Calculated properties

rev-vdW-DF2 predicts that F on S's site in free-standing monolayer PdS2 (pentagonal) (remark: not checked against measurements) has a charge-neutral formation energy with respect to F$_{2}$ gas and α-sulfur of -0.62 eV.
rev-vdW-DF2 predicts that substitutional CH at the Se site in a freestanding GaSe monolayer (remark: a lower bound, as the guest's own compounds aren't counted; not checked against measurements) has a formation energy in the neutral charge state in the Ga-rich limit, with C referenced to graphite and H to gas-phase H$_{2}$ of 1.72 eV and a formation energy in the neutral charge state in the Se-rich limit, with C referenced to graphite and H to gas-phase H$_{2}$ of 2.78 eV.